Computed values

[r2SCAN meta-GGA] BaAu6Al in #166: lightness (L*) = 83, CIELAB a* (+ red, − green) = -1, b* value = 6, chroma (C*ab) = 6
[r2SCAN meta-GGA] La7Ir3 in #186: lightness (L*) = 77, CIELAB a* (+ red, − green) = 0.00, b* value = 4, chroma (C*ab) = 4
[r2SCAN meta-GGA] SrAg4Si2 in #65: lightness (L*) = 77, CIELAB a* (+ red, − green) = 0.00, b* value = 2, chroma (C*ab) = 2
[r2SCAN meta-GGA] PrAg2In in Fm-3m: lightness (L*) = 79, CIELAB a* (+ red, − green) = 0.00, b* value = 8, chroma (C*ab) = 8
[r2SCAN meta-GGA] ZrNi4Al2 in #11: lightness (L*) = 76, CIELAB a* (+ red, − green) = 3, b* value = 1, chroma (C*ab) = 3
[r2SCAN meta-GGA] Y2ScRhGa3Si2 in #38: lightness (L*) = 75, CIELAB a* (+ red, − green) = 4, b* value = -4, chroma (C*ab) = 6
[r2SCAN meta-GGA] La3Ir2Cu3 in #63: lightness (L*) = 77, CIELAB a* (+ red, − green) = 0.00, b* value = 0.00, chroma (C*ab) = 0.00
[r²SCAN+rVV10] niobium triselenide (NbSe3) in #63: lightness (L*) = 66, CIELAB a* (+ red, − green) = 7, b* value = 0.00, chroma (C*ab) = 7